Compound  Space group  System  Method  Remark  Result
V$_2$MoO$_8$  Pmmn  -  r2SCAN+rVV10  -  formation energy from the elements -2.32 eV atom⁻¹
NdRuSi$_2$  P2$_1$/m  -  DFT (r2SCAN)  4f moments left out  net magnetic moment μ 0.00 μ_B/atom
Th$_2$NiC$_2$  I4/mmm  -  hybrid DFT (HSE06)  -  calculated energy band gap 0.00 eV
NiGaSi  F-43m  -  DFT (r2SCAN)  -  bulk modulus K 150 GPa
HfGeS$_4$  P2/m  -  hybrid DFT (HSE06)  -  calculated energy band gap 1.47 eV
Lu$_3$ThP$_4$  Pm-3m  -  DFT (r2SCAN)  -  net magnetic moment μ 0.00 μ_B/atom
TiAu$_5$Cd  Cm  -  DFT (r2SCAN)  -  mean atomic volume 17.7 A^3/atom
SrVO$_3$(OH)  P1  -  DFT (r2SCAN)  -  mean atomic volume 13.4 A^3/atom
ThO$_2$ (thorium oxide)  Pnma  (001) face  HSE06, with the vacuum from r2SCAN  -  depth of the HSE06 conduction band minimum below the vacuum level 0.62 eV; ionisation energy calculated with HSE06 5.72 eV
beta-lead difluoride  -  -  HSE06+D3  -  net magnetic moment μ 0.00 μ_B/atom
Si(SO$_4$)$_2$  R-3c  -  r2SCAN+D4  -  net magnetic moment μ 0.00 μ_B/atom
LaPd2In  Fm-3m  (110) surface  DFT (PBE)  -  surface energy 0.61 J m-2
CuI:Li (N_Li = 10^16 cm⁻³, T$_{growth}$ = 150 °C, anion share = 0.8)  -  -  HSE (33% exact exchange) defect energies in mass action  -  log₁₀ of the valence-band hole concentration in cm⁻³ 19.97
ordered Ba$_{0.25}$Ca$_{0.75}$Te  R-3m  -  r2SCAN+rVV10  -  net magnetic moment μ 0.00 μ_B/atom
AcIrGaSn$_2$  P4/nmm  spin-paired calculation  DFT (r2SCAN)  -  volumetric mass density 9.68 g cm⁻³; cohesive energy per atom 4.52 eV atom⁻¹; electronic DOS g(E$_F$) 0.507 per eV per atom
PaUAs$_4$  P2$_1$/m  -  DFT (r2SCAN)  -  formation energy from the elements -0.98 eV atom⁻¹